Within PBE+D3(BJ), the (110) face of niningerite (magnesium sulfide) (7.3 Å slab) (remark: doubtful: it includes the strain energy of another functional's geometry) is found to have a surface energy σ of 1.3 J/m².

Within PBEsol, lithium on the nickel site (site 1 of 2) in Ni3CoSi8 [Cmmm] (1 out of 6) is found to have a cell length a of 7.624 Å, a b-axis length of 10.74 Å, a c of 3.810 Å, an average bond length at the dopant site (8 nearest neighbors) of 2.394 Å and a relative change in volume per atom of 1.571 %.